{"compound": "tetragonal Li₄Ag₅CuCd₄In₁₀S₂₄", "space_group": "P4̄", "system": "neutral V_Ag, μ_Ag at the Ag-rich limit", "method": "r2SCAN+rVV10", "energy of formation [eV]": 1.4}
{"compound": "orthorhombic LaIrSe₃", "space_group": "Pnma", "method": "DFT-r2SCAN", "calculated E_g [eV]": 0.7}
{"compound": "monoclinic V₃Te₄", "space_group": "C2/m", "method": "r2SCAN+rVV10", "ΔH_f [eV/atom]": -0.6}
{"compound": "orthorhombic RbNaTaNCl₄", "space_group": "Ama2", "method": "DFT-HSE06", "calculated E_g^dir [eV]": 2.83, "calculated band gap including spin-orbit coupling [eV]": 2.80}